First-principles data

tetragonal Fe1 Ni1 Pd6 [No. 123] by r2SCAN meta-GGA => volume magnetization μ0M 0.65 T, spin polarisation P(EF) -56 %